Simulation summary

| compound | case | method | density of states within about 0.2 eV of the Fermi energy [states/eV per atom] |
|---|---|---|---|
| NbWS4 | sheet, on the lattice of NbWSe4 | r2SCAN | 0.357 |